Computed values

Compound  Space group  System  Method  Remark  Result  measured
ordered Al₀.₅Ga₀.₅P  P-4m2, no. 115  -  LDA  -  atomic volume 20.1 A^3/atom  -
Ti  P6/mmm  at 3 GPa  LDA  doubtful: the average over energy may be far from the value at the Fermi level itself, and can even change the other way  N(E) within ~0.2 eV of EF 0.959 states/eV per atom  -
TiRuAl  I4mm, no. 107  -  PBE  -  net magnetic moment μ 0.26 μB per atom  -
titanium mononitride (TiN)  -  on the lattice of HfN  LDA  -  K0 118 GPa  unstrained TiN (rock-salt, Fm-3m): bulk modulus 318 GPa
lithium calcium germanate (Li₂CaGeO₄)  I-42m, no. 121  -  LDA  doubtful: it includes the strain energy of another functional's geometry  ΔEf -2.67 eV atom⁻¹  -
white tin (tin)  -  -2.4% biaxial strain in the (001) plane  PBEsol  -  lowest zone-centre optic mode frequency (negative when imaginary) 50.23 cm-1  -
HfTaTi₂N₄  I-4m2, no. 119  -  r2SCAN  -  ΔEf -1.70 eV atom⁻¹  -
2H-copper indium oxide  P6₃/mmc, no. 194  -  r2SCAN  -  theoretical Eg^dir 1.159 eV  -
Cu2BrCl  P-4m2  -  PBE  -  excess enthalpy over a mechanical mixture of F-43m CuBr and F-43m CuCl 3.895 meV/atom  -
KCaF3  Pm-3m  -  PBEsol  -  lowest zone-centre optic mode frequency (negative when imaginary) -50.36 cm-1  -
copper(I) oxide (Cu₂O)  Pn-3m, no. 224  -0.5% biaxial strain in the (001) plane  LDA (VWN)  -  hole effective mass (harmonic mean over directions) 0.371 mₑ  unstrained Cu2O (Pn-3m): hole mass 0.56 m_e
LaZn  Pm-3m  -1.5% biaxial strain in the (110) plane  LDA (VWN)  -  N(E) within ~0.2 eV of EF 0.995 states/eV per atom; average band velocity magnitude at EF 4.513 10⁵ m/s  -
Sr₄H₄BrCl₃  I4mm, no. 107  -  PBEsol  -  atomic volume 19.4 A^3/atom  -
GaAlN2  P3m1  -1.2% biaxial strain in the (0001) plane  PBEsol  -  atomic volume 10.7 A^3/atom  -
B1 scandium antimonide  -  +1% biaxial strain in the (110) plane, other dimensions held  PBE  -  N(E) within ~0.2 eV of EF 0.181 states/eV per atom; average band velocity magnitude at EF 6.438 10⁵ m/s; strain energy Es 2.079 meV/atom; mean in-plane normal stress in the tension-positive convention 1.491 GPa  -
B2 CaCd  Pm-3m, no. 221  -  optB88-vdW  -  N(E) within ~0.2 eV of EF 0.677 states/eV per atom; average band velocity magnitude at EF 6.770 10⁵ m/s  -